Task: estimate the rev-vdW-DF2 result for C$_6$H$_6$ adlayer on the Ru(10$\bar{1}$5) surface (periodic surface cell of 1.69 square nanometres) (remark: not checked against measurements).
Answer: mean adsorption energy per adsorbate (negative if bound) (0.6 per nm²) -2.53 eV, mean adsorption energy per adsorbate (negative if bound) (1.2 per nm²) -2.51 eV, mean adsorption energy per adsorbate (negative if bound) (1.8 per nm²) -2.42 eV and mean adsorption energy per adsorbate (negative if bound) (2.4 per nm²) -2.38 eV

Q: What does r2SCAN+rVV10//rev-vdW-DF2 give for the C$_6$H$_6$ adsorbate layer on the Si termination of hexagonal MoSi$_2$(10$\bar{1}$1) (periodic surface cell of 1.07 square nanometres) (remark: not checked against measurements)?
A: The mean adsorption energy per adsorbate (negative if bound) (1.9 per nm²) is -0.22 eV.

Q: What does RPBE//rev-vdW-DF2 give for an adlayer of C6H6 on Mo(111) (1.55 nm² cell) (remark: not checked against measurements; a forced packing, past saturation)?
A: The mean adsorption energy per adsorbate (negative if bound) (3.2 per nm²) is 0.56 eV.

Q: What does RPBE//rev-vdW-DF2 give for an adlayer of CO on Si-terminated CoSi2(111) (1.12 nm² cell) (remark: not checked against measurements)?
A: The mean adsorption energy per adsorbate (negative if bound) (0.9 per nm²) is -1.16 eV, the mean adsorption energy per adsorbate (negative if bound) (3.6 per nm²) is -0.97 eV, the mean adsorption energy per adsorbate (negative if bound) (5.4 per nm²) is -0.81 eV, the mean adsorption energy per adsorbate (negative if bound) (8.1 per nm²) is -0.52 eV, the mean adsorption energy per adsorbate (negative if bound) (9.9 per nm²) is -0.37 eV and the mean adsorption energy per adsorbate (negative if bound) (11.7 per nm²) is -0.26 eV.

Q: What does rev-vdW-DF2 give for an adsorbed 1,5-COD layer on Rh(111) (1.57 nm² cell, cod: 1,5-cyclooctadiene) (remark: not checked against measurements; the surface itself rearranges; at best metastable in rev-vdW-DF2; a forced packing, past saturation)?
A: The mean adsorption energy per adsorbate (negative if bound) (5.1 per nm²) is 1.47 eV.